Simulation summary

r²SCAN gives ZnMg₂CdS₃Se [Cm] (+2.4% biaxial strain in the (001) plane) a m_e* of 0.22 m₀.

PBE+D3(BJ) gives NaBBr₄ [Cmcm] a m_e* of 0.40 m₀.

GGA-PBE predicts that cubic perovskite PbCsBr₃ has a m_e* of 0.23 m₀.

r²SCAN predicts that In₂O₃ [Pbcn] (+1.5% biaxial strain in the (001) plane, other dimensions held) has a m_e* of 0.16 m₀. In experiments on unstrained In2O3 (Ia-3), the electron mass is 0.3 m_e (crystalline).

DFT-LDA gives an ultrathin sheet of W₂S₃Se (+2% biaxial strain in its plane) a m_e* of 0.26 m₀.

GGA-PBE gives Li₈GeO₆ [P6₃cm] (+1% uniaxial strain along [1-100]) a m_e* of 0.62 m₀.

DFT-LDA predicts that Ti₂HfBa₃O₉ [P4/mmm] (at 6 GPa) has a m_e* of 0.59 m₀.

PBE+D3 predicts that AlAgKF₅ [Pmmm] has a m_e* of 0.68 m₀.